Simulation summary

crystal	case	theory	remark	mean O 1s core-level binding-energy shift for the 7 sites with 1 In, 1 Ga and 2 Zn nearest neighbors (initial state, relative to the mean of all O sites) [eV]	initial-state contribution to the oxygen 1s binding-energy shift, averaged over the 3 sites bonded to 1 indium and 3 zinc atoms and referenced to the average of all oxygen sites [eV]
a-InGaZnO4 (cooling rate 270 K/ps)	96 O atoms, defect-free, quenched sample 6	r²SCAN	not checked against measurements; a learned potential made the glass	0.29	0.14